DFT results

[GGA-PBEsol] monoclinic Cd2Ge2PAs3 (C2): volume = 24.3 Å³ per atom
[HSE06] hexagonal YCu3Ga2 (P63/mmc): density of states within about 0.4 eV of the Fermi level = 0.350 states/eV per atom
[GGA-PBEsol] tetragonal Ga3NP2 (I-4m2): onset of strong absorption (10 per μm) = 1.930 eV, reflectance at 589 nm = 32.72 %, refractive index at 589 nm = 3.565, extinction coefficient at 589 nm = 0.598, refractive index at 193 nm = 1.702, extinction coefficient at 193 nm = 2.719
[r²SCAN] trigonal dipalladium silicide (Pd2Si) (P31m), substitutional rhodium on the palladium site (4-fold site), 1 in 18: substitution energy = -0.19 eV